Computed values

Within r2SCAN + T-matrix and Boltzmann transport, a Li atom occupying a Si lattice site in 3C-silicon carbide in F4̄3m (charge state -1, 2 unpaired electrons, free-carrier scattering neglected, defect concentration 1 × 10²⁰ cm⁻³) (remark: this method missed its lab check on dopants that give free carriers; the defect's scattering is probably a little low; leaves out scattering by the defect's spin or reorientation; rough, as its electronic state depends on the k-points) is found to have a mode-averaged phonon-defect scattering rate at 2 THz with only the interatomic force constants (IFCs) perturbed of 0.43 ns⁻¹, a mode-averaged phonon-defect scattering rate at 3 THz with only the interatomic force constants (IFCs) perturbed of 2.5 ns⁻¹, a mode-averaged phonon-defect scattering rate at 4 THz with only the interatomic force constants (IFCs) perturbed of 11 ns⁻¹, a mode-averaged phonon-defect scattering rate at 6 THz with only the interatomic force constants (IFCs) perturbed of 220 ns⁻¹, a mode-averaged phonon-defect scattering rate at 8 THz with only the interatomic force constants (IFCs) perturbed of 130 ns⁻¹ and a mode-averaged phonon-defect scattering rate at 12 THz with only the interatomic force constants (IFCs) perturbed of 120 ns⁻¹. A Br atom occupying an O lattice site in β-gallia in C2/m (O site, CN = 3, incl. 2 Ga_oct, q = +1, N_def = 1×10^20 cm^-3, free-carrier scattering omitted) was studied in r2SCAN + T-matrix and Boltzmann transport (remark: this method missed its lab check on dopants that give free carriers; the defect's scattering is probably a little low; the longest shear waves are probably too slow), where its mode-averaged phonon-defect scattering rate at 1 THz with only the interatomic force constants (IFCs) perturbed equals 0.31 ns⁻¹.